First-principles data

DD-PBE0 on HSE06 geometries predicts that the cadmium–germanium complex (Cd_{Ga}–Ge_{Ga}) in wurtzite GaN (charge +1, spin 1/2, about C1 symmetry, nucleus: Ga with 4 N at 1.93 to 1.95 Å, 1.95 Å from the atom with the most spin, the higher in isotropic coupling's size of 2 such) has a quadrupole coupling eQVzz/h of ⁶⁹Ga of 13.0 MHz and a net spin on the atom (in its Voronoi cell) of -0.005 electrons.

HSE06 predicts that the lithium–zinc complex (Li_{Ga}–Zn_{Ga}) in β-Ga2O3 in No. 12 (charge 0, spin 1/2, on the Ga site with 4 O at a mean 1.84 Å and the Ga site with 4 O at a mean 1.84 Å, about C1 symmetry, nucleus: Ga with 4 O at 1.82 to 1.87 Å, 1.87 Å from the atom with the most spin) has a quadrupole coupling eQVzz/h of ⁶⁹Ga of -18.1 MHz, a field-gradient asymmetry η of 0.39, a net spin on the atom (in its Voronoi cell) of -0.006 electrons, a net s spin on the atom (in its PAW sphere) of -0.004 electrons, a net p spin on the atom (in its PAW sphere) of -0.008 electrons and a net d spin on the atom (in its PAW sphere) of 0.004 electrons.